Computed values

1. Pd2EuSi2 (I4/mmm): DFT-r2SCAN particle elongation (Gibbs–Wulff construction) 1, Wulff shape flatness 1.13, largest {hkl} Wulff area fraction 44 %, area-averaged γ of the equilibrium crystal shape (ECS) 1.19 J m⁻², E_f of a 5 nm nanoparticle -0.683 eV per atom, equilibrium crystal shape (ECS) sphericity Ψ 0.94
2. Sn8Co (P-62m): r2SCAN+rVV10 particle elongation (Gibbs–Wulff construction) 1.44, Wulff shape flatness 1, largest {hkl} Wulff area fraction 48 %, area-averaged γ of the equilibrium crystal shape (ECS) 0.50 J m⁻², E_f of a 5 nm nanoparticle 0.228 eV per atom, equilibrium crystal shape (ECS) sphericity Ψ 0.93
3. Ta6OsPt (Pm-3): DFT-r2SCAN particle elongation (Gibbs–Wulff construction) 1, Wulff shape flatness 1, area-averaged γ of the equilibrium crystal shape (ECS) 3.10 J m⁻², E_f of a 5 nm nanoparticle -0.038 eV per atom, equilibrium crystal shape (ECS) sphericity Ψ 0.98
4. Ti4ScN5 (Immm): DFT-r2SCAN particle elongation (Gibbs–Wulff construction) 1, Wulff shape flatness 1.01, largest {hkl} Wulff area fraction 67 %, area-averaged γ of the equilibrium crystal shape (ECS) 1.46 J m⁻², E_f of a 5 nm nanoparticle -1.846 eV per atom, equilibrium crystal shape (ECS) sphericity Ψ 0.81
5. Ag7Y2 (Cmcm): DFT-r2SCAN particle elongation (Gibbs–Wulff construction) 1, Wulff shape flatness 1.035, largest {hkl} Wulff area fraction 26 %, area-averaged γ of the equilibrium crystal shape (ECS) 1.06 J m⁻², E_f of a 5 nm nanoparticle -0.053 eV per atom, equilibrium crystal shape (ECS) sphericity Ψ 0.97
6. Yb2Au3Sn2 (R-3m): r2SCAN+rVV10 particle elongation (Gibbs–Wulff construction) 1, Wulff shape flatness 1.08, largest {hkl} Wulff area fraction 34 %, area-averaged γ of the equilibrium crystal shape (ECS) 1.126 J m⁻², E_f of a 5 nm nanoparticle -0.568 eV per atom, equilibrium crystal shape (ECS) sphericity Ψ 0.96
7. Hf2N (P4_2/mnm): r2SCAN+rVV10 particle elongation (Gibbs–Wulff construction) 1.05, Wulff shape flatness 1, largest {hkl} Wulff area fraction 46.9 %, area-averaged γ of the equilibrium crystal shape (ECS) 2.50 J m⁻², E_f of a 5 nm nanoparticle -1.104 eV per atom, equilibrium crystal shape (ECS) sphericity Ψ 0.95
8. Sc3Te4 (I4/mmm): DFT-r2SCAN particle elongation (Gibbs–Wulff construction) 1.49, Wulff shape flatness 1, largest {hkl} Wulff area fraction 68 %, area-averaged γ of the equilibrium crystal shape (ECS) 0.357 J m⁻², E_f of a 5 nm nanoparticle -1.276 eV per atom, equilibrium crystal shape (ECS) sphericity Ψ 0.80
9. PbHf2C MAX phase: DFT-r2SCAN particle elongation (Gibbs–Wulff construction) 1, Wulff shape flatness 1.01, largest {hkl} Wulff area fraction 39 %, area-averaged γ of the equilibrium crystal shape (ECS) 1.597 J m⁻², E_f of a 5 nm nanoparticle -0.496 eV per atom, equilibrium crystal shape (ECS) sphericity Ψ 0.94
10. B1 GdN: r2SCAN+rVV10 particle elongation (Gibbs–Wulff construction) 1, Wulff shape flatness 1, largest {hkl} Wulff area fraction 100 %, area-averaged γ of the equilibrium crystal shape (ECS) 1.233 J m⁻², E_f of a 5 nm nanoparticle -1.688 eV per atom, equilibrium crystal shape (ECS) sphericity Ψ 0.81
11. Nb2BaK2O7 (I4/mmm): r2SCAN+rVV10 particle elongation (Gibbs–Wulff construction) 1, Wulff shape flatness 2.5, largest {hkl} Wulff area fraction 58 %, area-averaged γ of the equilibrium crystal shape (ECS) 0.59 J m⁻², E_f of a 5 nm nanoparticle -2.856 eV per atom, equilibrium crystal shape (ECS) sphericity Ψ 0.76
12. GaCo4Mn3 (I4/mmm): DFT-r2SCAN particle elongation (Gibbs–Wulff construction) 1, Wulff shape flatness 1.02, area-averaged γ of the equilibrium crystal shape (ECS) 2.189 J m⁻², E_f of a 5 nm nanoparticle 0.034 eV per atom, equilibrium crystal shape (ECS) sphericity Ψ 0.96
13. Zr2Y2N3 (C2/m): DFT-r2SCAN particle elongation (Gibbs–Wulff construction) 1.18, Wulff shape flatness 1, largest {hkl} Wulff area fraction 67 %, area-averaged γ of the equilibrium crystal shape (ECS) 1.40 J m⁻², E_f of a 5 nm nanoparticle -1.477 eV per atom, equilibrium crystal shape (ECS) sphericity Ψ 0.83
14. Zr2Rh (I4/mcm): DFT-r2SCAN particle elongation (Gibbs–Wulff construction) 1.1, Wulff shape flatness 1, area-averaged γ of the equilibrium crystal shape (ECS) 1.77 J m⁻², E_f of a 5 nm nanoparticle -0.312 eV per atom, equilibrium crystal shape (ECS) sphericity Ψ 0.97
15. cubic Al3Zr: DFT-r2SCAN particle elongation (Gibbs–Wulff construction) 1, Wulff shape flatness 1, largest {hkl} Wulff area fraction 94 %, area-averaged γ of the equilibrium crystal shape (ECS) 1.126 J m⁻², E_f of a 5 nm nanoparticle -0.337 eV per atom, equilibrium crystal shape (ECS) sphericity Ψ 0.87
16. beta-MgMoO4 (C2/m): DFT-r2SCAN particle elongation (Gibbs–Wulff construction) 1.66, Wulff shape flatness 1.029, largest {hkl} Wulff area fraction 74 %, area-averaged γ of the equilibrium crystal shape (ECS) 0.37 J m⁻², E_f of a 5 nm nanoparticle -2.445 eV per atom, equilibrium crystal shape (ECS) sphericity Ψ 0.79
17. ThGe2 (Cmmm): r2SCAN+rVV10 (remark: with most of the surface rearranged) particle elongation (Gibbs–Wulff construction) 1.05, Wulff shape flatness 1.16, largest {hkl} Wulff area fraction 17 %, area-averaged γ of the equilibrium crystal shape (ECS) 1.301 J m⁻², E_f of a 5 nm nanoparticle -0.454 eV per atom, equilibrium crystal shape (ECS) sphericity Ψ 0.96
18. rock-salt ScP: DFT-r2SCAN particle elongation (Gibbs–Wulff construction) 1, Wulff shape flatness 1, largest {hkl} Wulff area fraction 100 %, area-averaged γ of the equilibrium crystal shape (ECS) 0.84 J m⁻², E_f of a 5 nm nanoparticle -1.547 eV per atom
19. SnAl8 (I4/mmm): DFT-r2SCAN particle elongation (Gibbs–Wulff construction) 1.07, Wulff shape flatness 1, largest {hkl} Wulff area fraction 37 %, area-averaged γ of the equilibrium crystal shape (ECS) 0.77 J m⁻², E_f of a 5 nm nanoparticle 0.213 eV per atom, equilibrium crystal shape (ECS) sphericity Ψ 0.96
20. CuCaF5 (C2/c): DFT-r2SCAN particle elongation (Gibbs–Wulff construction) 1.13, Wulff shape flatness 1.31, largest {hkl} Wulff area fraction 54 %, area-averaged γ of the equilibrium crystal shape (ECS) 0.533 J m⁻², E_f of a 5 nm nanoparticle -2.697 eV per atom, equilibrium crystal shape (ECS) sphericity Ψ 0.87
21. CrB-type AlHf: DFT-r2SCAN particle elongation (Gibbs–Wulff construction) 1.02, Wulff shape flatness 1.029, largest {hkl} Wulff area fraction 40 %, area-averaged γ of the equilibrium crystal shape (ECS) 1.93 J m⁻², E_f of a 5 nm nanoparticle -0.168 eV per atom, equilibrium crystal shape (ECS) sphericity Ψ 0.95
22. HgNaI3 (C2/c): r2SCAN+rVV10 particle elongation (Gibbs–Wulff construction) 1.158, Wulff shape flatness 1, largest {hkl} Wulff area fraction 17 %, area-averaged γ of the equilibrium crystal shape (ECS) 0.18 J m⁻², E_f of a 5 nm nanoparticle -0.700 eV per atom, equilibrium crystal shape (ECS) sphericity Ψ 0.96
23. G-La2Si2O7 (P2_1/c): r2SCAN+rVV10 particle elongation (Gibbs–Wulff construction) 1.11, Wulff shape flatness 1.35, largest {hkl} Wulff area fraction 21 %, area-averaged γ of the equilibrium crystal shape (ECS) 1.25 J m⁻², E_f of a 5 nm nanoparticle -3.383 eV per atom, equilibrium crystal shape (ECS) sphericity Ψ 0.921
24. Tl7AlSb8 (F-43m): r2SCAN+rVV10 particle elongation (Gibbs–Wulff construction) 1, Wulff shape flatness 1, area-averaged γ of the equilibrium crystal shape (ECS) 0.367 J m⁻², E_f of a 5 nm nanoparticle 0.202 eV per atom, equilibrium crystal shape (ECS) sphericity Ψ 0.92